{"compound": "Ta_Al at the Σ3 (112)[1-10] STGB in CsCl-type RuAl", "system": "0.87 nm² per solute atom", "method": "DFT (r2SCAN)", "remark": "not checked against measurements; the host has moments that may be an artifact", "Rice-Wang change in work of separation per solute atom, solute left in its as-cleaved position (negative if embrittling) [eV]": 0.89, "areal change in separation energy caused by the solute, with no solute rearrangement to other sites on the fracture surface [J/m2]": 0.16, "free-surface segregation energy ΔE_seg^FS in RuAl, relative to the solute on a substitutional bulk site, with the solute where cleavage leaves it (negative = segregation favored) [eV]": 0.76}
{"compound": "W at the coincidence interface of Cu(111) with bcc Ta(110)", "system": "one solute atom per 0.78 nm², matched at 14:10 surface cells, rotated by 10.2°, Ta strained by 3.1% and -2.7%", "method": "DFT (PBEsol)", "remark": "the same calculation in r2SCAN missed its lab check; an idealized interface, with no sites tried inside the Ta; the conductor would break within itself first", "effect of solute on work of separation, per solute atom, Rice-Wang (positive = cohesion-enhancing, negative = embrittling), Cu-side fracture surface carrying the solute [eV]": 1.00}
{"compound": "Cu at the Σ19 (116)[1-10] symmetric tilt grain boundary in bcc Mo", "system": "0.61 nm² per solute atom", "method": "DFT (PBEsol)", "remark": "only its sign in r2SCAN was checked against measurements", "Rice-Wang change in work of separation per solute atom, solute left in its as-cleaved position (negative if embrittling) [eV]": -0.31}
{"compound": "interstitial O at the coincidence interface of tetragonal MoSi2(110) with Ti-terminated TiN(111)", "system": "one solute atom per 0.71 nm², with TiN strained 0.9% and 0.6% to fit a 4:9 surface-cell match at 0.1° rotation", "method": "DFT (PBEsol)", "remark": "the same calculation in r2SCAN missed its lab check; an idealized interface, with no sites tried inside the TiN; the conductor would break within itself first", "Rice-Wang strengthening energy per solute atom (positive = strengthening, negative = embrittling), solute remaining on the TiN surface [eV]": -2.85}